formula  symmetry  case  theory  remark  work function [eV]  measured
layered LiCoO2  R-3m  (11-20) surface, 4.2 Å film  optB86b-vdW  -  4.6  LiCoO2 (R-3m): work function 4.36 eV (p-type)
monoclinic NbWSi₄  C2/m  (100) surface, film thickness 8.0 Å  DFT (PBE)  -  4.3  -
tetragonal CoNiAl₂  P4/mmm  (110) surface, film thickness 8.2 Å  DFT (PBE)  -  4.8  -
monoclinic TaWS₄  Cm  sheet, 3L  PBE+D3(BJ)  -  5.9  -
orthorhombic W₂MoSi₆  C222  (001) surface, film thickness 6.6 Å  hybrid DFT (HSE06)  -  4.4  -
cubic CdO (cadmium monoxide)  Fm3̄m  (001) surface, film thickness 7.1 Å  PBE+D3(BJ)  doubtful  4.9  -
Zr3CN  -  (0001) film, about 10 Å thick, with B for the outermost C  DFT (PBEsol)  -  5.0  -
monoclinic AgAl₆  C2/m  (100) surface, film thickness 8.7 Å  DFT (PBEsol)  -  4.3  -